We ran LAK ΔSCF on r²SCAN geometries on an O atom (neighbours In at 2.12 Å (which has 4 O), In at 2.14 Å (5 O), In at 2.17 Å (6 O)) in non-crystalline In₂O₃ (non-defective cell, melt-quench realization 3) (remark: not checked against measurements; a learned potential made the glass) and found that its O 1s core-level shift (CLS) from the mean O binding energy in the pristine film is -0.26 eV.

When an O atom (neighbours Ga at 1.83 Å (which has 4 O), Ga at 1.90 Å (3 O), Zn at 1.93 Å (4 O); 3.5 Å from the defect) at an O vacancy holding one H (charge -1; as H on metal; the missing O was bonded to 2 Ga and 1 Zn; nearest metals Zn at 1.6 Å, Ga at 1.8 Å, Ga at 1.9 Å, Zn at 3.2 Å and In at 3.3 Å) in non-crystalline InGaZnO₄ is calculated with HSE06 ΔSCF on r²SCAN geometries (remark: not checked against measurements; a learned potential made the glass; it may ionize in a larger cell; metals trap two of the electrons, and in HSE06 such forms are almost never as stable as charge +1; without the cell's charged background, about 0.2 eV higher per unit of positive charge), the O 1s core-level shift (CLS) from the mean O binding energy in the pristine film is -0.23 eV.

When an O atom (neighbours Ga at 1.89 Å (which has 4 O), Zn at 1.96 Å (4 O), Zn at 2.04 Å (4 O), Zn at 2.09 Å (5 O); 2.46 Å from the defect) at an O vacancy (charge +2; the missing O was bonded to 1 In and 3 Zn; nearest metals Zn at 2.0 Å, Zn at 2.3 Å, In at 2.4 Å, Zn at 2.6 Å and Zn at 3.3 Å) in amorphous InGaZnO_x (In/Ga/Zn molar ratio 1/1/4) is calculated with HSE06 ΔSCF on r²SCAN geometries (remark: not checked against measurements; a learned potential made the glass; without the cell's charged background, about 0.2 eV higher per unit of positive charge), the O 1s core-level shift (CLS) from the mean O binding energy in the pristine film is 0.51 eV.

We ran HSE06 ΔSCF on r²SCAN geometries on an O atom (neighbours Zn at 1.94 Å (which has 4 O), Zn at 2.05 Å (4 O), In at 2.16 Å (6 O), In at 2.33 Å (6 O)) in amorphous In-Zn oxide (In:Zn = 2:1) (defect-free, quenched sample 1) (remark: not checked against measurements; a learned potential made the glass) and found that its O 1s core-level shift (CLS) from the mean O binding energy in the pristine film is 0.16 eV.

We ran LAK ΔSCF on r²SCAN geometries on an O atom (bonded to 2 Ti at 1.93 to 2.07 Å and 1 Zr at 2.13 Å; 2.0 Å into the monoclinic ZrO2(010) from the electrode's outer plane) in a stack of (010)-oriented monoclinic ZrO₂ between two (001)-oriented TiN electrodes with O added at an areal density of 5.5 nm⁻² (remark: atoms' shifts narrowly missed their lab check; one small model of the interface; the shift's zero is unsure by a few tenths of an eV) and found that its O 1s core-level shift with respect to the mean binding energy 3–5.5 Å from the metal in m-ZrO₂(010) is -0.79 eV.

We ran r²SCAN ΔSCF on an O atom (of a hydroxyl; neighbours Zn at 2.01 Å (which has 4 O), Zn at 2.26 Å (5 O), In at 2.32 Å (6 O); H at 0.970 Å; 0.97 Å from the defect) at interstitial H (charge -1; as a hydroxyl; nearest metals Zn at 2.3 Å, Zn at 2.5 Å, Zn at 2.7 Å, In at 2.7 Å and In at 2.8 Å) in amorphous InGaZnO_x (In/Ga/Zn molar ratio 4/2/3) (remark: a learned potential made the glass; it may ionize in a larger cell; metals trap two of the electrons, and in HSE06 such forms are almost never as stable as charge +1; without the cell's charged background, about 0.2 eV higher per unit of positive charge) and found that its O 1s core-level shift (CLS) from the mean O binding energy in the pristine film is 1.62 eV.

When an O atom (bonded to 1 H at 1.05 Å and 2 Si at 1.72 Å; bonded to the added H; 4.2 Å into the amorphous SiO2 from the interface) at interstitial H (charge +1; 4.8 Å into the amorphous SiO2 from the interface) in a stack of atomistic model 3 of SiO₂ on the (001) surface of silicon is calculated with PBEsol ΔSCF on HSE06 geometries (remark: atoms' shifts narrowly missed their lab check; one small model of the interface), the O 1s core-level shift (CLS) referenced to the same atom in the defect-free cell is 2.95 eV, the O 1s binding-energy shift excluding final-state screening, vs. the same atom with no defect is 2.96 eV and the final-state term of ΔEB(O 1s) relative to the same atom in the defect-free model is -0.01 eV.

When an Al(Zr) center in HfO₄Zr [No. 7] (polar orthorhombic phase, Hf and Zr in alternate (001) planes, charge -1, atom: O with 1 Al at 2.04 Å, 2 Hf at 2.09 to 2.22 Å and 1 Zr at 2.37 Å, 2.0 Å from the defect) is calculated with HSE06 ΔSCF on r²SCAN geometries (remark: such values missed their lab check), the O 1s XPS chemical shift vs. the equivalent site in the defect-free crystal is -0.52 eV and the O 1s binding energy minus its site-averaged value in the defect-free lattice is -0.29 eV.

We ran r²SCAN ΔSCF on an added O atom (bonded to 4 Ti at 1.90 to 1.91 Å; 3.2 Å into the electrode from the electrode's outer plane) at interstitial O (3.2 Å into the electrode from the electrode's outer plane) in a stack of TiN(001)/a-Al₂O₃/TiN(001) (+5.2 O/nm²) (remark: atoms' shifts narrowly missed their lab check; one small model of the interface; the stack has a lower, rebuilt form; the shift's zero is unsure by a few tenths of an eV; includes this model's interface dipole) and found that its O 1s BE shift (reference: mean peak position in defect-free amorphous Al₂O₃, 3–5.5 Å from the metal) is -0.31 eV.

When a P(O) center in alpha-Al₂O₃ (charge -1, atom: O with 4 Al at 1.79 to 2.16 Å, 2.8 Å from the defect) is calculated with HSE06 ΔSCF on r²SCAN geometries (remark: such values missed their lab check), the O 1s XPS chemical shift relative to the defect-free host is -1.12 eV.

When an O atom (bonded to 3 Hf at 2.04 to 2.13 Å; 2.6 Å from the defect's centre; 4.3 Å into the monoclinic HfO2(010) from the electrode's outer plane) at F on O's site (2.1 Å into the monoclinic HfO2(010) from the electrode's outer plane) in a stack of monoclinic HfO2(010) between TiN(001) electrodes is calculated with r²SCAN ΔSCF (remark: atoms' shifts narrowly missed their lab check; one small model of the interface; the stack has a lower, rebuilt form; includes a wider rearrangement of the stack; atoms move off their sites), the O 1s core-level shift (CLS) referenced to the same atom in the defect-free cell is 1.22 eV.

We ran HSE06 ΔSCF on r²SCAN+rVV10 geometries on an O atom (in C2F3O2, which has no bond to the surface; bonded to C; accepting an H bond from N; one of 2 alike) of reacted CF3COOH (split into C2F3O2 (with no bond to the surface) and H (on N)) on (0001) surface of β-Si₃N₄ with NH₂ and NH coverages of 6.0 and 6.0 nm⁻² (adsorption density 0.67 nm⁻²) (remark: not checked against measurements; other products may be lower) and found that its chemical shift ΔEb of the oxygen 1s binding energy relative to oxygen bonded to carbon in CF₃COOH vapour is -4.36 eV.

We ran r²SCAN ΔSCF on r²SCAN+rVV10 geometries on an O atom (in ClOS; bonded to S, and to Si of the surface) of reacted SOCl2 (split into ClOS (on Si) and Cl (on Ge)) on (100)-oriented Si₀.₅Ge₀.₅ in the 2×1 dimer reconstruction with one chemisorbed H at every dimer atom (adsorption density 0.82 nm⁻²) (remark: not checked against measurements; one random arrangement of the alloy; other products may be lower) and found that its chemical shift ΔEb of the oxygen 1s binding energy relative to oxygen bonded to sulfur in SOCl₂ vapour is -2.25 eV, its O 1s binding-energy shift excluding final-state relaxation, relative to O bound to S in gaseous SOCl₂ is -0.41 eV and its electronic relaxation part of the oxygen 1s XPS shift, referenced to O attached to S in SOCl₂ vapour is -1.84 eV.

When a Na(Cu) center in cuprite (Cu₂O) (charge 0, atom: O with 3 Cu at 1.81 Å and 1 Na at 2.10 Å, 2.1 Å from the defect) is calculated with PBEsol ΔSCF on r²SCAN geometries (remark: such values missed their lab check), the O 1s XPS chemical shift relative to the defect-free host is -0.83 eV.

We ran r²SCAN ΔSCF on HSE06 geometries on an O atom (bonded to 2 Si at 1.63 Å with an angle of 135°; 4.0 Å from the defect's centre; 4.5 Å into the amorphous SiO2 from the interface) at interstitial H (charge +1; 6.7 Å into the amorphous SiO2 from the interface) in a stack of m-HfO₂(001) on a-SiO₂ (remark: atoms' shifts narrowly missed their lab check; one small model of the interface) and found that its O 1s core-level shift (CLS) referenced to the same atom in the defect-free cell is 0.77 eV.

We ran r²SCAN ΔSCF on r²SCAN+rVV10 geometries on an O atom (in Cl3MoO; bonded to Mo) of the adsorbed product of the step MoOCl4 → MoOCl3* + Cl* on bare Cu(111) surface (adsorption density 1.14 nm⁻²) (remark: not checked against measurements; may be in another magnetic state; the product may have lower forms) and found that its BE(O 1s) + Φ(adsorbate-free surface) − BE(O 1s, O bonded to Mo in MoOCl₄ gas) is -4.56 eV, its initial-state component of the O 1s binding energy shift with respect to O bound to Mo in gaseous MoOCl₄, vacuum-referenced by adding the adsorbate-free surface's work function is -1.72 eV and its final-state relaxation contribution to the O 1s chemical shift from oxygen bonded to molybdenum in the free MoOCl₄ molecule, vacuum-referenced by adding the adsorbate-free surface's work function is -2.84 eV.

We ran LAK ΔSCF on r²SCAN geometries on an O atom (neighbours Ga at 2.01 Å (which has 5 O), In at 2.03 Å (4 O), In at 2.27 Å (5 O), In at 2.27 Å (5 O); 2.59 Å from the defect) at an O vacancy (charge 0; the missing O was bonded to 4 In; nearest metals In at 1.7 Å, In at 1.9 Å, In at 2.4 Å, In at 2.7 Å and In at 3.6 Å) in amorphous InGaZnO_x (In/Ga/Zn molar ratio 2/1/1) (remark: not checked against measurements; a learned potential made the glass) and found that its O 1s core-level shift (CLS) from the mean O binding energy in the pristine film is 0.44 eV.

When an O atom (bonded to 1 S at 1.57 Å and 1 Si at 1.69 Å with an angle of 148°; 0.0 Å from the defect's centre; 0.3 Å into the amorphous SiO2 from the interface) at an O dangling bond (backed by one Si) (charge +1; 0.3 Å into the amorphous SiO2 from the interface) in a stack of amorphous SiO₂ on single-layer MoS₂ is calculated with HSE06 ΔSCF on HSE06+D3(BJ) geometries (remark: atoms' shifts narrowly missed their lab check; one small model of the interface; atoms move off their sites), the O 1s core-level shift (CLS) referenced to the same atom in the defect-free cell is 1.22 eV.

We ran r²SCAN ΔSCF on r²SCAN+rVV10 geometries on an O atom (bonded to O, and to 2 Ru of the surface) of intact adsorbed O3 on Ru(0001), with a quarter layer of O in hcp hollows (2×2) (coverage 0.99 per nm²) (remark: not checked against measurements; at best metastable, as a reacted form is lower) and found that its O 1s XPS BE shift (ref. O bonded to O in O₃ gas, adsorbate-free surface WF added) is -5.39 eV, its initial-state part of the O 1s XPS chemical shift relative to oxygen bonded to one neighboring oxygen in O₃ vapor (work function of the surface before adsorption added) is -0.44 eV and its core-hole screening component of the O 1s XPS shift relative to O-bonded O in gaseous O₃ after adding the work function of the surface without the adsorbate is -4.95 eV.

We ran PBEsol ΔSCF on r²SCAN geometries on a Sn(La) center in A-La₂O₃ (charge +1, on the O site with 4 La at 2.37 to 2.45 Å, atom: O with 1 Sn at 2.19 Å and 4 La at 2.61 to 2.86 Å, 2.2 Å from the defect) (remark: such values missed their lab check) and found that its O 1s XPS chemical shift vs. the equivalent site in the defect-free crystal is 0.48 eV and its O 1s binding energy minus its site-averaged value in the defect-free lattice is 0.22 eV.

We ran HSE06 ΔSCF on an O atom (bonded to 2 Ge at 1.73 to 1.74 Å with an angle of 128°; 4.8 Å into the amorphous GeO2 from the interface) in a stack of GeO2 on Ge(001) (remark: atoms' shifts narrowly missed their lab check; one small model of the interface) and found that its O 1s chemical shift from the average binding energy in the bulk-like region of the amorphous GeO₂ is 0.26 eV.

When an O atom (bonded to 2 Si at 1.63 to 1.64 Å with an angle of 134°; 4.0 Å from the defect's centre; 2.5 Å into the amorphous SiO2 from the interface) at an O vacancy (charge 0; 5.6 Å into the amorphous SiO2 from the interface) in a stack of SiO₂ on Si₀.₇₅Ge₀.₂₅(001) pseudomorphic to Si is calculated with HSE06 ΔSCF (remark: atoms' shifts narrowly missed their lab check; one small model of the interface; the alloy is an ordered stand-in), the O 1s core-level shift (CLS) referenced to the same atom in the defect-free cell is 0.04 eV.

We ran r²SCAN ΔSCF on an O atom (of a hydroxyl; neighbours Ga at 1.84 Å (which has 4 O), Ga at 2.10 Å (5 O); H at 1.003 Å; 1.0 Å from the defect) at interstitial H (charge -1; as a hydroxyl; nearest metals Ga at 2.5 Å, Ga at 2.5 Å, Ga at 2.8 Å, Ga at 3.0 Å and Ga at 3.0 Å) in amorphous Ga2O3 (remark: a learned potential made the glass; metals trap two of the electrons, and in HSE06 such forms are almost never as stable as charge +1; includes a lasting rearrangement of the glass; without the cell's charged background, about 0.2 eV higher per unit of positive charge) and found that its O 1s core-level shift (CLS) from the mean O binding energy in the pristine film is 0.53 eV.

We ran r²SCAN ΔSCF on an O atom (of a hydroxyl; neighbours Ga at 2.00 Å (which has 5 O), In at 2.22 Å (6 O), In at 2.26 Å (5 O); H at 0.983 Å; 0.98 Å from the defect) at interstitial H (charge -1; as a hydroxyl; nearest metals Ga at 2.3 Å, In at 2.4 Å, Zn at 2.7 Å, In at 2.7 Å and Zn at 2.8 Å) in amorphous In-Ga-Zn oxide (In:Ga:Zn = 2:1:2) (remark: a learned potential made the glass; it may ionize in a larger cell; metals trap two of the electrons, and in HSE06 such forms are almost never as stable as charge +1; without the cell's charged background, about 0.2 eV higher per unit of positive charge) and found that its O 1s core-level shift (CLS) from the mean O binding energy in the pristine film is 1.73 eV.

When an O atom (bonded to 4 Hf at 2.16 to 2.30 Å; 4.6 Å into the monoclinic HfO2(001) from the electrode's outer plane) in a stack of metal-insulator-metal stack (monoclinic HfO₂(001), TaN(001) electrodes) is calculated with LAK ΔSCF on r²SCAN geometries (remark: atoms' shifts narrowly missed their lab check; one small model of the interface; the stack has a lower, rebuilt form; the shift's zero is unsure by a few tenths of an eV), the O 1s core-level shift with respect to the mean binding energy 3–5.5 Å from the metal in m-HfO₂(001) is -0.08 eV.

When an O atom (in OH; bonded to H, and to Si of the surface) of reacted HCOOH (split into OH (on Si) and CHO (on Co and Si)) on CoSi₂(111) (bare, Si-Co-Si termination) (adsorption density 0.91 nm⁻²) is calculated with PBEsol ΔSCF on r²SCAN+rVV10 geometries (remark: not checked against measurements; other products may be lower), the XPS chemical shift of O 1s vs. O bonded to H and C in the free HCOOH molecule, corrected by adding the adsorbate-free surface's work function is -4.24 eV.

We ran r²SCAN ΔSCF on r²SCAN+rVV10 geometries on an O atom (in OH; bonded to H, and to Si of the surface) of reacted acetylacetone (enol) (split into C5H7O (on Si) and OH (on Si)) on unpassivated silicon (100) in the p(2×2) tilted-dimer structure (adsorption density 0.85 nm⁻²) (remark: not checked against measurements; other products may be lower) and found that its core-level O 1s binding-energy shift (relative to O bonded to H and C in gaseous Hacac) is -1.60 eV, its initial-state part of the O 1s shift (relative to O bonded to H and C in gaseous Hacac) is 0.19 eV and its final-state (screening) part of the O 1s shift (relative to O bonded to H and C in gaseous Hacac) is -1.79 eV.

When an O atom (in O2; bonded to O, and to C of the surface) of reacted O2 (turned into CH3O2 (with CH3 from the slab, on Si)) on (101) surface of α-cristobalite SiO₂ with Si-CH₃ groups at a coverage of 4.9 nm⁻² (adsorption density 0.61 nm⁻²) is calculated with PBEsol ΔSCF on r²SCAN+rVV10 geometries (remark: not checked against measurements; other products may be lower; less sure, as electrons probably drifted into a level that the hole pulls down), the O 1s binding energy shift relative to O bonded to 2 H in gas-phase H₂O is -1.03 eV.

When a hydroxyl's O at interstitial H (charge -1; with two electrons trapped on metals) in amorphous indium-gallium oxide (3:1 In:Ga) is calculated with HSE06 ΔSCF on r²SCAN geometries (remark: a learned potential made the glass; without the cell's charged background, about 0.2 eV higher per unit of positive charge; most sites may ionize in a larger cell; some sites aren't minima in HSE06; some sites include a lasting rearrangement of the glass; most sites are probably less stable than at charge +1), the mean O 1s core-level binding-energy shift over 15 sites (relative to the O mean in the defect-free film) is 1.02 eV, the minimum ΔEB(O 1s) over 15 sites, referenced to the mean for O in the defect-free film is 0.35 eV, the XPS binding-energy shift of O 1s from the oxygen average in the defect-free film (highest value among 15 sites) is 1.98 eV, the mean O 1s binding energy of the 6 sites bound to 2 In minus that of all O atoms in the defect-free film is 0.76 eV and the mean O 1s binding energy of the 5 sites bound to 3 In minus that of all O atoms in the defect-free film is 1.05 eV.

When an O atom (of a hydroxyl; neighbours Zn at 1.96 Å (which has 4 O), Zn at 2.03 Å (4 O), In at 2.46 Å (4 O); H at 0.976 Å; 0.98 Å from the defect) at interstitial H (charge -1; as a hydroxyl; nearest metals Zn at 2.3 Å, Zn at 2.4 Å, Zn at 2.4 Å, Zn at 2.5 Å and In at 2.8 Å) in amorphous indium-zinc oxide (1:5 In:Zn) is calculated with HSE06 ΔSCF on r²SCAN geometries (remark: a learned potential made the glass; it may ionize in a larger cell; metals trap two of the electrons, and in HSE06 such forms are almost never as stable as charge +1; without the cell's charged background, about 0.2 eV higher per unit of positive charge), the O 1s core-level shift (CLS) from the mean O binding energy in the pristine film is 1.05 eV.

We ran r²SCAN ΔSCF on an O atom (neighbours In at 2.05 Å (which has 5 O), In at 2.09 Å (6 O), Zn at 2.10 Å (4 O), In at 2.56 Å (5 O); 2.44 Å from the defect) at interstitial H (charge -1; as H on metal; nearest metals Zn at 1.7 Å, In at 2.0 Å, In at 2.6 Å, Zn at 3.0 Å and Ga at 3.1 Å) in amorphous InGaZnO_x (In/Ga/Zn molar ratio 1/2/1) (remark: not checked against measurements; a learned potential made the glass; usually not the lowest form at this charge; without the cell's charged background, about 0.2 eV higher per unit of positive charge) and found that its O 1s core-level shift (CLS) from the mean O binding energy in the pristine film is -0.85 eV.

We ran r²SCAN ΔSCF on a vacancy of Be next to interstitial H in wurtzite BeO [P63mc] (charge -1, atom: O with 3 Be at 1.56 to 1.57 Å, 1.8 Å from the defect) (remark: such values missed their lab check) and found that its O 1s XPS chemical shift relative to the defect-free host is -1.99 eV, its initial-state O 1s binding-energy shift with respect to the pristine crystal is -2.00 eV and its final-state term of the O 1s CLS (referenced to the defect-free bulk) is 0.01 eV.